DFT results

an N vacancy near the interface of pseudomorphic Al<sub>0.5</sub>Ga<sub>0.5</sub>N on GaN(0001) (Al<sub>0.5</sub>Ga<sub>0.5</sub>N side of interface 1, which is the Ga-polar (0001) face of GaN, 6.1 Å in, 2 Al + 2 Ga nearest neighbours) was studied in HISS (remark: one site in one model; a metastable level in HSE06; the same calculation in HSE06 missed its lab check), where its ε(+3/+2) − E<sub>VBM</sub>, GaN equals 1.01 eV and its ε(+2/+1) − E<sub>VBM</sub>, GaN equals 0.97 eV.
Within r2SCAN meta-GGA, N vacancy close to the GaN(1-100)/SiO<sub>2</sub> interface (depth 1.7 Å in GaN from interface 1, 4 Ga nearest neighbours) (remark: one site in one model; one charge is only metastable; includes a wider rearrangement of the stack; the same calculation in HSE06 missed its lab check) is found to have an ε(0/-1) − E<sub>VBM</sub>, GaN of 2.39 eV and an ε(-1/-2) − E<sub>VBM</sub>, GaN of 3.60 eV.